Within DFT-r2SCAN, crocoite (lead chromate) is found to have an energy of formation of -1.76 eV per atom. When it is measured, the formation enthalpy is -930.9 kJ/mol (298.15 K).